DFT results

Within LAK on r2SCAN geometries, a Ga atom (bonded to 4 O; 3.96 Å from the defect) at an O vacancy holding two H (charge +2; as one H on metal and a hydroxyl; the missing O was bonded to 2 Ga and 1 Zn; nearest metals Ga at 2.0 Å, Zn at 2.1 Å, Ga at 2.5 Å, Ga at 3.1 Å and In at 3.4 Å) in amorphous InGaZnO4 (remark: such values missed their lab check; a learned potential made the glass; the sign means little, as η is near 1) is found to have a gallium-71 quadrupolar coupling C_Q of 7.1 MHz.